DFT results

| formula | symmetry | method | result |
|---|---|---|---|
| Hg<sub>2</sub>PaF<sub>7</sub> | Cc, No. 9 | r2SCAN+rVV10 | EFG V<sub>zz</sub> (Pa) 36.6 ×10²¹ V/m²; η of the EFG at Pa 0.94 |
| TiW<sub>3</sub> | Immm, No. 71 | r²SCAN | EFG V<sub>zz</sub> (Ti) -0.81 ×10²¹ V/m²; η of the EFG at Ti 0.53; magnitude of the Ti quadrupole coupling constant 4.83 MHz; highest ν<sub>NQR</sub>(Ti) 1.01 MHz |
| Zr<sub>5</sub>Co | Cm, No. 8 | r²SCAN | EFG V<sub>zz</sub> (Co) 5.86 ×10²¹ V/m²; η of the EFG at Co 0.25; magnitude of the Co quadrupole coupling constant 59.5 MHz; highest ν<sub>NQR</sub>(Co) 12.7 MHz |
| Co₄SmB | P6/mmm | r²SCAN | EFG V<sub>zz</sub> (B) -0.43 ×10²¹ V/m²; η of the EFG at B 0.51; magnitude of the B quadrupole coupling constant 0.426 MHz; highest ν<sub>NQR</sub>(B) 0.222 MHz |
| K<sub>2</sub>GeP<sub>2</sub> | Ibam, No. 72 | r2SCAN+rVV10 | EFG V<sub>zz</sub> (K) 2.26 ×10²¹ V/m²; η of the EFG at K 0.62; magnitude of the K quadrupole coupling constant 3.30 MHz; highest ν<sub>NQR</sub>(K) 1.75 MHz; EFG V<sub>zz</sub> (Ge) -1.31 ×10²¹ V/m²; η of the EFG at Ge 0.69 |
| NaLiCuH<sub>3</sub> | P2<sub>1</sub>/m, No. 11 | r²SCAN | EFG V<sub>zz</sub> (Na) -1.22 ×10²¹ V/m²; η of the EFG at Na 0.97; magnitude of the Na quadrupole coupling constant 3.08 MHz; highest ν<sub>NQR</sub>(Na) 1.76 MHz; EFG V<sub>zz</sub> (Li) 0.068 ×10²¹ V/m²; η of the EFG at Li 0.10 |
| La4GaTeS2 | P2/m | r2SCAN+rVV10 | EFG V<sub>zz</sub> (Ga) 7.12 ×10²¹ V/m²; η of the EFG at Ga 0.18; magnitude of the Ga quadrupole coupling constant 29.5 MHz; highest ν<sub>NQR</sub>(Ga) 14.8 MHz; EFG V<sub>zz</sub> (Te) 4.14 ×10²¹ V/m²; η of the EFG at Te 0.65 |
| CuCdAlS3 | Cm | r²SCAN | EFG V<sub>zz</sub> (Al) -1.75 ×10²¹ V/m²; η of the EFG at Al 0.12; magnitude of the Al quadrupole coupling constant 6.19 MHz; highest ν<sub>NQR</sub>(Al) 1.85 MHz |
| C<sub>8</sub>H<sub>5</sub>KO<sub>4</sub> | Pca2<sub>1</sub>, No. 29 | r2SCAN+rVV10 | EFG V<sub>zz</sub> (K) 1.48 ×10²¹ V/m²; η of the EFG at K 0.32; magnitude of the K quadrupole coupling constant 2.15 MHz; highest ν<sub>NQR</sub>(K) 1.10 MHz |
| YMg<sub>7</sub> | I4/mmm, No. 139 | r²SCAN | EFG V<sub>zz</sub> (Y) 1.82 ×10²¹ V/m²; η of the EFG at Y 0.00 |
| SrCuZn(PO<sub>4</sub>)<sub>2</sub> | P-1, No. 2 | r2SCAN+U | EFG V<sub>zz</sub> (Sr) -6.74 ×10²¹ V/m²; η of the EFG at Sr 0.80; magnitude of the Sr quadrupole coupling constant 49.7 MHz; highest ν<sub>NQR</sub>(Sr) 7.83 MHz; EFG V<sub>zz</sub> (Cu) -18.0 ×10²¹ V/m²; η of the EFG at Cu 0.10 |
| V₂CuAgO₆ | C2/c | r²SCAN | EFG V<sub>zz</sub> (V) -3.41 ×10²¹ V/m²; η of the EFG at V 0.11; magnitude of the V quadrupole coupling constant 4.28 MHz; highest ν<sub>NQR</sub>(V) 0.917 MHz |
| Zr<sub>3</sub>Ni<sub>2</sub>AuZn<sub>3</sub> | P-62m, No. 189 | r²SCAN | EFG V<sub>zz</sub> (Zr) 2.55 ×10²¹ V/m²; η of the EFG at Zr 0.27; magnitude of the Zr quadrupole coupling constant 10.8 MHz; highest ν<sub>NQR</sub>(Zr) 3.21 MHz; EFG V<sub>zz</sub> (Ni) 6.89 ×10²¹ V/m²; η of the EFG at Ni 0.00 |
| Al3CrO6 | Pc | r2SCAN+U | EFG V<sub>zz</sub> (Cr) -1.10 ×10²¹ V/m²; η of the EFG at Cr 0.18; magnitude of the Cr quadrupole coupling constant 4.00 MHz; highest ν<sub>NQR</sub>(Cr) 2.01 MHz |
| BaSrNiZn | R3m, No. 160 | r2SCAN+rVV10 | EFG V<sub>zz</sub> (Zn) 6.64 ×10²¹ V/m²; η of the EFG at Zn 0.00; magnitude of the Zn quadrupole coupling constant 19.6 MHz; highest ν<sub>NQR</sub>(Zn) 5.88 MHz |
| La<sub>5</sub>AuIn<sub>2</sub> | Pbam, No. 55 | r²SCAN | EFG V<sub>zz</sub> (In) 5.40 ×10²¹ V/m²; η of the EFG at In 0.28; magnitude of the In quadrupole coupling constant 101 MHz; highest ν<sub>NQR</sub>(In) 16.7 MHz |